DFT results

[optB88-vdW on rev-vdW-DF2 geometries] unmodified tantalum (110), ordered monolayer of the phosphonic acid C4H11O3P (R-PO(OH)2 → RPO3* + H2, R = butyl), areal density 4.35 nm⁻², 1-molecule supercell (remark: not checked against measurements; noisy by about 0.05 eV): work function of the uncoated surface = 4.99 eV
[rev-vdW-DF2] unmodified iridium (111), ordered monolayer of the thiol C6HF5S (R-SH → RS* + ½ H2, R = pentafluorophenyl), areal density 3.14 nm⁻², 2-molecule supercell (remark: not checked against measurements): work function of the uncoated surface = 5.79 eV
[r2SCAN+rVV10 on rev-vdW-DF2 geometries] adsorbate-free θ-phase TaN(0001) with Ta as the top layer, ordered monolayer of the amine C12H27N (R-NH2 → RNH2*, R = dodecyl), areal density 3.84 nm⁻², 2-molecule supercell (remark: not checked against measurements): work function of the uncoated surface = 5.24 eV
[BEEF-vdW on rev-vdW-DF2 geometries] unmodified copper (110), ordered monolayer of the phosphonic acid C6H7O3P (R-PO(OH)2 → RPO3H* + ½ H2, R = phenyl), areal density 3.19 nm⁻², 2-molecule supercell (remark: not checked against measurements): work function of the uncoated surface = 4.65 eV